Simulation summary

Crystal; Space group; Theory; Theoretical functional's gap in the half-Heusler form [eV]
RbAgTe; P63/mmc; the relaxation of a second structure type (r2SCAN+rVV10); 1.03